Computed values

PBEsol predicts that Sc2ZnAl3 (R-3m) (+0.75% biaxial strain in the (0001) plane) has a cell volume per atom of 17.5 Å³/atom.
MACE-MPA-0 (machine-learned potential) predicts that B19 MoIr (Pmma) ((001) in-plane biaxial strain of -2%) has a lowest zone-center optical phonon frequency (negative if imaginary) of 106.7 cm^-1.
HSE06 predicts that CdZn2Se3 (P3m1) has a calculated bandgap of 1.85 eV.
LDA predicts that GaAl2N3 (P-3m1) (shear strain of +3.6% between the [0001] and [1-100] directions) has an elastic strain energy of 6.499 meV atom⁻¹ and a tangential stress of 6.800 GPa.
LDA predicts that BaSrOsH6 (F-43m) has an aggregate compressional wave velocity VP of 3.769 km s⁻¹, an aggregate shear-wave velocity VS of 2.032 km s⁻¹ and a Debye temperature from elastic constants of 289.7 K.
PBEsol predicts that K3Na6AsP2 (Immm) has a compression modulus of 24 GPa.
PBEsol predicts that RuSeF (P3m1) (remark: doubtful: the run may have ended in a false, metastable or unconverged electronic or spin state) has a density of states within about 0.2 eV of the Fermi energy of 0.961 states/eV per atom, a mean Fermi velocity ⟨vF⟩ of 2.059 10⁵ m/s and a maximum local spin moment of 0.000 Bohr magnetons.
r2SCAN predicts that Ti2CuPd5 (I4/mmm) ((001) in-plane biaxial strain of -3.6%) has a lattice parameter along the a axis of 5.348 Å, a c-axis lattice parameter of 7.844 Å, a density of 10.24 g/cm^3, an average nearest-neighbor distance of 2.674 Å, a shortest Pd–neighbor distance in the first coordination shell of 2.674 Å and a maximum first-shell bond length around palladium of 2.724 Å.
GW (G0W0 from r2SCAN) gives ZnIn2Se4 (P-42m) (-2% biaxial strain in the (001) plane) a calculated bandgap of 2.10 eV. When unstrained ZnIn2Se4 (phase not stated) is measured, the band gap is 1.82 eV (one of three discrepant reported values).
HSE06 predicts that MgInBr2Cl (P4/mmm) has a calculated bandgap of 3.56 eV.
PBEsol+D3 predicts that NaSrP (F-43m) has a CBM effective mass of 0.21 m_e.
PET-MAD-S 1.6 (machine-learned potential) gives Ti6TaSiC4 (P-6m2) a c44 of 62.28 GPa, a VRH Poisson's ratio of 0.300, an aggregate compressional wave velocity VP of 6.868 km s⁻¹, an aggregate shear-wave velocity VS of 3.672 km s⁻¹ and a Debye temperature from elastic constants of 525.4 K.
PET-MAD-S 1.6 (machine-learned potential) predicts that LaAgSi (I41md) ((001) in-plane biaxial strain of +1.2%) (remark: without LO-TO splitting) has a highest Γ-point phonon frequency of 296 cm^-1.
PBEsol gives AgAlTe2 (P-4m2) (remark: doubtful) a static dielectric constant κ of 11.2.
PBEsol predicts that 2H-ScCuO2 (P63/mmc) (shear strain of +1.12% between the [0001] and [11-20] directions) (remark: doubtful: differences from other cells or methods may come from unequal k-meshes, smearings or other settings) has a Tr(κL)/3 at 300 K of 17.67 W m-1 K-1, a κL perpendicular to c at 300 K of 15.58 W m-1 K-1, a c-axis κ_lat at 300 K of 21.85 W m-1 K-1 and a directionally averaged lattice thermal conductivity at 300 K without isotope scattering of 18.02 W m-1 K-1.
TASK predicts that InGaZnO4 (R3m) has a calculated bandgap of 2.69 eV. Measurements on InGaZnO4 (phase not stated) find a band gap of 3.4 eV.